Computed values

r²SCAN+rVV10 gives SSc2Te2 in R-3m a cell length a of 3.927 Å, a lattice constant c of 29.40 Å, a mass density of 4.787 g/cm^3 and a mean nearest-neighbour distance of 2.786 Å. MACE-MPA-0 (machine-learned potential) predicts that Pb2HgS3 in I4/mmm has a cell volume per atom of 26.2 Å³/atom. rev-vdW-DF2 predicts that GaInS2Se in Cmc21 has an onset energy of strong light absorption (abs. coeff. 10/μm) of 2.447 eV, a power reflection coefficient at 589 nm of 28.78 %, a n(589 nm) of 3.288, an extinction coefficient at 589 nm of 0.280, a n(193 nm) of 2.076 and an extinction coefficient at 193 nm of 2.271. Experiment gives Li4UO5 (I4/m) a formation enthalpy of -2639.4 kJ/mol (298.15 K, solution calorimetry). HSE06 hybrid DFT predicts that Li4UO5 (lithium uranium oxide) in I4/m has an enthalpy of formation of -2.65 eV/atom. r2SCAN meta-GGA gives LiNbPt2 in P4/mmm (+2% biaxial strain in the (001) plane) a mean density of states in a window of roughly ±0.2 eV centred on EF of 0.590 states/eV per atom, an avg. Fermi velocity vF of 5.460 10⁵ m/s, an energy relative to the unstrained structure of 7.734 meV/atom and an average in-plane stress (tensile positive) of 3.813 GPa. PET-OMat-S (machine-learned potential) gives Co7Sn in Fm-3m an enthalpy of formation of 0.13 eV/atom. PBEsol+SOC gives CoNiAgCu intermetallic in Pmm2 a calculated energy gap of 0.00 eV. HSE06 hybrid DFT predicts that Co3AgCu4 intermetallic in Cm (under +3.38% shear between [100] and [010]) (remark: doubtful: the cells may be in different spin or electronic states, so their differences needn't come from the stated change) has a mean density of states in a window of roughly ±0.2 eV centred on EF of 0.299 states/eV per atom, a spin polarization near the Fermi level of -21.63 % and a largest single-site spin moment (m_max) of 2.089 Bohr magnetons. HSE03 gives Zr2Nb3CrN6 in P3m1 (spins alternating (10-10) planes) (remark: doubtful: it includes the strain energy of another functional's geometry) an energy referenced to the state obtained from a ferromagnetic (FM) initial guess of 64.34 meV per Cr atom. WC predicts that YNiAu4 in F-43m (on the lattice of YPdAu4) has a mean density of states in a window of roughly ±0.2 eV centred on EF of 0.694 states/eV per atom. HSE06 hybrid DFT gives Pb3SrTa2O9 (lead strontium tantalum oxide) in P-3m1 a cell length a of 5.822 Å, a lattice constant c of 8.040 Å, a mass density of 8.549 g/cm^3 and a mean nearest-neighbour distance of 2.118 Å. HSE06 hybrid DFT gives HfS3TeZr in P3m1 (remark: doubtful: it includes the strain energy of another functional's geometry) an enthalpy of formation of -1.55 eV/atom. HSE06 hybrid DFT predicts that H8N2S2Sn4 in C2/c has a calculated direct band gap of 2.836 eV. PBEsol+SOC predicts that ThPb intermetallic in P4/mmm has a mean density of states in a window of roughly ±0.2 eV centred on EF of 0.612 states/eV per atom and an avg. Fermi velocity vF of 3.647 10⁵ m/s. SevenNet-0 (machine-learned potential) gives La2AlInO6 (lanthanum aluminum indium oxide) in R-3 a K0 of 148 GPa. r2SCAN meta-GGA predicts that Si3Ge6C in R3m (-1% uniaxial strain along [0001]) has a cell volume per atom of 19.7 Å³/atom. HSE06 hybrid DFT predicts that La2Lu2In2O (lanthanum lutetium indium oxide) in I4/mmm has an elastic modulus C33 of 109.2 GPa, an elastic modulus C44 of 32.26 GPa, a Poisson's ratio from the Hill-averaged bulk and shear moduli of 0.223, an isotropic aggregate VP of 3.923 km s⁻¹, a polycrystalline shear wave velocity of 2.342 km s⁻¹ and an elastic-constant Debye temperature TD of 258.3 K. DFT (PBEsol) predicts that IrNi6Au intermetallic in P4/mmm has a cell volume per atom of 11.7 Å³/atom. GFN1-xTB (tight binding) predicts that B3InNP3 in Pm has a mean density of states in a window of roughly ±0.2 eV centred on EF of 0.146 states/eV per atom. r2SCAN meta-GGA gives Sc5InN6 (scandium indium nitride) in P4/mmm (-1% (001) biaxial strain) a calculated energy gap of 0.53 eV. HSE06 hybrid DFT predicts that Pb5Se5S in C2/m has a calculated energy gap of 0.00 eV. MS1 gives GaAl3PAs3 in P3m1 a cell volume per atom of 22.5 Å³/atom. HISS predicts that Ti4MoGeSi2 in Imm2 (+2.4% biaxial strain in the (001) plane) has a cell volume per atom of 15.1 Å³/atom. DFT (PBEsol) predicts that MnNi2As in P4/mmm (-1.6% biaxial strain in the (001) plane) has a magnetic moment of 0.00 μ_B/atom. DFT-LDA gives K2RuI6 in Fm-3m (remark: doubtful: the smearing may have much effect on the result) a magnetic moment of 0.22 μ_B/atom. DFT (PBEsol) predicts that Ca3SiO in Pnma (-0.75% uniaxial strain along [100]) has an energy relative to the unstrained structure of 0.483 meV/atom and a stress along the uniaxial loading direction (positive for tension) of -0.926 GPa. DFT (PBEsol) gives cubic SnTiO3 in Pm-3m (started as Pm-3m) a lowest Γ-point phonon frequency excluding acoustic modes (imaginary reported as negative) of -187.4 1/cm and a birefringence n∥ − n⊥ relative to the optic axis of 0.000. rev-vdW-DF2 gives Hf2SnSe6 (hafnium tin selenide) in C2/m a cell volume per atom of 26.2 Å³/atom. r2SCAN meta-GGA gives NbCo2NiSi5 (niobium cobalt nickel silicide) in P3m1 (+1% [1-100] uniaxial strain) a mean transverse strain ε_trans of -0.287 %. HISS predicts that InSe2 in P-3m1 has a cell volume per atom of 23.7 Å³/atom. PET-OMat-S (machine-learned potential) gives Nb4LiAlC2 (niobium lithium aluminum carbide) in P-6m2 (remark: without LO-TO splitting) a maximum zone-center phonon frequency (no LO-TO splitting) of 637 1/cm. DFT (PBEsol) gives Ag3Cd2O6Sb in C2/m (remark: without LO-TO splitting) a maximum zone-center phonon frequency (no LO-TO splitting) of 640 1/cm.